First-principles data

r2SCAN+D3(BJ) predicts that neutral $\mathrm{Te_{Sb}}$ (site 2 of 4) in ordered Sn$_{0.5}$Ge$_{0.5}$Sb$_2$Te$_4$ (space group #6) (28-atom simulation cell, with respect to the elemental phases) has a formation enthalpy of 0.91 eV.